Simulation summary

Formula  Space group  Theory  Modulus of rigidity (G) [GPa]  Young's modulus [GPa]  Poisson's ratio  ρ [g/cm3]  Incompressibility K [GPa]  A_U
W3Ti  Fm-3m, no. 225  r2SCAN  89.4  241  0.35  15.8  262  0.05
dysprosium chromate(V)  I4_122, no. 98  r²SCAN+U  52.0  139  0.34  5.88  141  2.3
Sn4AgPt3Y2  P-4m2, no. 115  r2SCAN  19.4  55.0  0.42  10.2  108  0.54
HfY2N3  P-3m1, no. 164  r2SCAN  151  363  0.20  8.22  205  0.03